Simulation summary

compound & symmetry & system & functional & remark & result \\
\hline
La2ScAlO6 & Cm & - & MS2 & doubtful: it includes the strain energy of another functional's geometry & formation energy -3.47 eV atom⁻¹ \\
PbSnTe2 & R-3m & neutral Te_Pb, 28-atom supercell & HSE06 hybrid DFT & doubtful & cell spin magnetic moment 0.000 μB \\
MgCd2C3N6 & C2/m & - & PET-MAD-S 1.6 (machine-learned potential) & - & average volume per atom 12.4 Å3/atom \\
PbSnSe2 & Pmm2 & - & DFT-LDA & - & a 4.222 Å; lattice constant b 5.980 Å; c 4.227 Å; ρ 7.528 g/cm^3; mean nearest-neighbour distance 2.949 Å; mean Se–neighbor distance (6 nearest neighbors) 2.989 Å \\
SnGe3 & Pmn21 & (100) surface, 4.2 Å film, hydrogen-capped & DFT (PBE) & - & VBM depth below vacuum 5.38 eV \\
cobalt(II) selenide (CoSe) & P-3m1 & Cu_Co, 1 of 18 replaced & DFT (PBEsol) & - & a 3.572 Å; c 5.098 Å; avg. dopant–NN distance (8 neighbors) 2.501 Å; per-atom volume change ΔV/V_0 1.137 % \\
lanthanum silver oxysulfide (LaAgOS) & P4/nmm & (100) surface plane, 12.3 Å thick & DFT (PBE) & - & VBM depth below vacuum 4.03 eV \\
LaPd2AsP & I4mm & - & SevenNet-0 (machine-learned potential) & - & average volume per atom 19.1 Å3/atom \\